{"compound": "YFe2Al2", "space_group": "I4/mmm", "system": "spins ferromagnetic", "method": "r2SCAN-L", "remark": "doubtful: it includes the strain energy of another functional's geometry", "formation energy from the elements [eV per atom]": -0.23}
{"compound": "orthorhombic Cu₂MnSbS₄", "space_group": "Fmm2", "system": "collinear up-up-down state", "method": "DFT-HSE06", "highest spin moment of any atom [μ_B]": 4.277}